Computed values

With r2SCAN meta-GGA, we obtain for orthorhombic SrCeO3 a density-of-states mass of the electrons of 44.85 mₑ, an electrons' distance to the next band at their edge of 0.03 eV, a density-of-states mass of the holes of 5.23 mₑ, a hole mass in the lightest direction of 3.06 mₑ, a hole mass in the heaviest direction of 3.64 mₑ and a holes' distance to the next band at their edge of 0.06 eV.